Task: estimate the HSE06 hybrid DFT result for the O vacancy complexed with Ca substituting for Hf in baddeleyite-type HfO₂.
Answer: total spin moment for q = 0 0 μ_B, total spin moment for q = -1 1 μ_B and total spin moment for q = -2 0 μ_B